Computed values

amorphous Si₃N₄ with 4.3 NH₂ and 4.3 NH per 100 Å² of surface, reaction N-H* + HfCp(OMe)3 → N-Hf(C5H5)(OMe)2* + MeOH (HfCp(OMe)3 = (cyclopentadienyl)trimethoxohafnium) at a full inhibitor layer of acetic acid (bound by AcOH + NH2* → C2H3O2* + NH3; 4.3 per nm²), less one molecule per cell,, 1.16 nm² supercell, gas pressure 10 Pa by transition-state theory on HSE06-D3(BJ)//r2SCAN+rVV10 (remark: not checked against measurements; its edge-sharing tetrahedra may be unusually reactive; one patch of a glass that a learned potential made; the slab has a lower form; with estimated vibrations) -> Arrhenius activation energy of the reaction from the adsorbed state (250 °C) 0.96 eV, log10 of the rate constant of the reaction from the adsorbed state in s⁻¹ (250 °C) -1.3, log10 of the reverse rate constant in s⁻¹ (250 °C) 10.7, log10 of the reaction probability per collision (250 °C) -11.0